Computed values

Crystal & Space group & System & Method & Remark & Result \\
\hline
cubic CoMg & Pm-3m & - & HSE06 & - & theoretical band gap E$_g$ 0.0 eV \\
Cd2SeS & P-4m2 & - & vdW-DF2 & - & theoretical band gap E$_g$ 0.3 eV \\
tetragonal NaAgCdSiO$_4$ & I-4 & - & r2SCAN & - & average volume per atom 14 Å³ per atom \\
tetragonal RbKNaTaSe$_4$ & I-4 & - & AM05 & doubtful: the cell and its end members may not have kept one structure & energy relative to the composition-weighted average of RbNa$_2$TaSe$_4$ and RbK$_2$TaSe$_4$ in their I-42m forms -2.426 meV atom⁻¹ \\
ScAuGe & F-43m & -0.8% uniaxial strain along [111] & GLLB-SC & - & theoretical minimum direct band gap 0.563 eV \\
trigonal AgTlGeF$_6$ & P312 & - & LMBJ & - & m$_e$* 0.78 m_0 \\
orthorhombic HfSn$_3$Zr$_4$O$_2$ & Fmmm & - & r2SCAN & without LO-TO splitting & top zone-centre optical mode 528 cm⁻¹ \\
orthorhombic AlBN$_2$ & Pmn2$_1$ & - & revTPSS & - & average volume per atom 8 Å³ per atom \\
orthorhombic MgZn$_2$SSe$_2$ & Cmc2$_1$ & - & HISS & - & average volume per atom 23 Å³ per atom \\
trigonal Sr$_2$SF$_2$ & P-3m1 & - & r2SCAN & - & formation energy from the elements -3.5 eV atom⁻¹ \\
Cs2Na2PoTe & Imma & - & r2SCAN+SOC & doubtful: it includes the strain energy of another functional's geometry & energy relative to the composition-weighted average of CsNaPo and CsNaTe in their P4/nmm forms 2.127 meV atom⁻¹ \\
SrAuO2 & P4/mmm & - & PBEsol & - & average volume per atom 15 Å³ per atom \\
trigonal MgBe$_5$S$_2$Te$_4$ & P3m1 & -1.5% [0001] uniaxial strain & HSE06 & - & ⟨ε$_⊥$⟩ 0.316 % \\
trigonal KRhTe$_2$ & P-3m1 & - & PET-OMat-S (machine-learned potential) & - & formation energy from the elements -0.6 eV atom⁻¹ \\
V3Mo5 & P4/mmm & - & HSE06 & without LO-TO splitting & top zone-centre optical mode 323 cm⁻¹ \\
hexagonal Y$_2$Ni$_2$Te & P-6m2 & - & r2SCAN & - & average volume per atom 22 Å³ per atom \\
cubic La$_3$YO & Pm-3m & P = 2 GPa & LDA & - & average volume per atom 26 Å³ per atom \\
TlCu3O2 & P2 & at 20 GPa & PET-MAD-S 1.6 (machine-learned potential) & without LO-TO splitting & top zone-centre optical mode 707 cm⁻¹ \\
SrMgAsO4F & C2/c & on the lattice of CaMgAsO4F & r2SCAN & - & lowest optical-branch frequency at the BZ center (negative for an imaginary mode) 47.37 cm⁻¹; ε$_∞$ (isotropic average) 2.834; polarization-averaged long-wavelength refractive index 1.683 \\
tetragonal CdHg$_2$SnTe$_4$ & I-4 & - & MACE-MPA-0 (machine-learned potential) & without LO-TO splitting & top zone-centre optical mode 116 cm⁻¹ \\
orthorhombic CsAg$_2$F$_3$ & Immm & - & r2SCAN & - & formation energy from the elements -1.7 eV atom⁻¹ \\
NiPd2Cu3P6 & R-3 & - & PET-OMat-S (machine-learned potential) & - & polycrystalline transverse sound velocity 2.076 km s⁻¹; θ$_D$ from the mean sound velocity 286.0 K \\
tetragonal NaInGeO$_4$ & I-4 & - & r2SCAN & without LO-TO splitting & top zone-centre optical mode 802 cm⁻¹ \\
ScZrW4 & F-43m & - & LDA & - & average volume per atom 18 Å³ per atom \\
tetragonal Cs$_5$AgO$_2$Te & P4/mmm & - & r2SCAN & - & m$_e$* 0.58 m_0 \\
orthorhombic Sn$_4$CGe$_3$ & Amm2 & - & r2SCAN & - & formation energy from the elements 0.5 eV atom⁻¹ \\
trigonal Mg$_2$Y$_2$LuIn & P-3m1 & biaxially strained by -0.75% in the (0001) plane & PET-OMAD-S (machine-learned potential) & - & strain-induced change in total energy 1.136 meV atom⁻¹; average in-plane stress (tensile positive) -0.965 GPa \\
Tl2O2ClI & Pmm2 & +3.6% biaxial strain in the (001) plane, other dimensions held & r2SCAN+D3(BJ) & - & lowest optical-branch frequency at the BZ center (negative for an imaginary mode) 26.88 cm⁻¹ \\
rhombohedral magnesium metagermanate & R32 & - & TASK & - & m$_e$* 0.38 m_0 \\
Li2ScTlS2Se2 & P1 & - & GW (G0W0 from r2SCAN) & - & theoretical minimum direct band gap 3.319 eV \\
cubic K$_2$AuI & Fm-3m & - & SevenNet-l3i5 (machine-learned potential) & - & formation energy from the elements -0.9 eV atom⁻¹ \\
CsCuClI & Cmcm & - & MACE-MPA-0 (machine-learned potential) & - & average volume per atom 35 Å³ per atom \\